r²SCAN+rVV10 gives NaCuBe2O4 (space group C2/m) a calculated density of 3.52 g/cm³, a decomposition energy (negative if stable) of 165 meV per atom and an energy of cohesion of 4.99 eV/atom. DFT (r2SCAN) predicts that Cr2TiAsO8 (space group Imm2) has a magnetic moment per atom of 0.00 μ_B/atom. HSE06 with spin-orbit coupling predicts that β-BBO (BBO) has an offset of the lowest direct bandgap above the fundamental bandgap (HSE06 hybrid functional with spin–orbit interaction) of 0.07 eV and a SOC-induced band gap narrowing (HSE06) of 0.00 eV. r²SCAN+U gives FeCr(BO3)2 (space group P21/c) a mean atomic volume of 8.8 Å^3/atom.